Calculated properties

formula	symmetry	case	method	result
LiCu2InTiSe4	P-42m	-	GGA-PBEsol	ΔH_f -0.61 eV atom⁻¹
PdAuSn2	P-3m1	at 2 GPa	GGA-PBEsol	C13 95.52 GPa; C33 178.1 GPa; C44 53.81 GPa; Poisson's ratio ν_H in the Hill approximation 0.385; polycrystalline P-wave velocity 3.789 km s⁻¹; aggregate shear-wave velocity V_S 1.637 km s⁻¹
trigonal CdZnSn2Te4	P3m1	+1% equibiaxial strain in (0001)	sX-LDA	calculated lowest direct band-gap energy E_dir 0.554 eV
LiNbFeSn	F-43m	+1% biaxial strain in the (001) plane	HSE	calculated lowest direct band-gap energy E_dir 1.756 eV; energy difference ΔE with respect to the unstrained lattice 2.390 meV/atom; mean in-plane stress (negative in compression) 2.981 GPa
rhombohedral V2TaC2	R-3m	(11-20)-plane biaxial strain: +1.6%, cell clamped out of plane	GGA-PBEsol	DOS near E_F (about ±0.2 eV) 0.565 states/eV per atom; energy difference ΔE with respect to the unstrained lattice 9.509 meV/atom; mean in-plane stress (negative in compression) 9.124 GPa
B2PSb	P3m1	-	r²SCAN	mean atomic volume 14.8 Å^3/atom
monoclinic In2BAl5N8	Cm	-	GGA-PBEsol	lowest optical phonon frequency at Γ (imaginary shown as negative) -307.8 cm-1; orientationally averaged electronic relative permittivity ε_r,∞ 5.528; orientationally averaged refractive index in the long-wavelength limit 2.351
Ba2OTe	P4/nmm	-	HSE	strong-absorption edge at α = 10 × 10⁴ cm⁻¹ 3.664 eV; optical reflectance for 589 nm light 15.35 %; real refractive index (589 nm) 2.288; Im(ñ) at 589 nm 0.000; real refractive index (193 nm) 1.869; Im(ñ) at 193 nm 1.368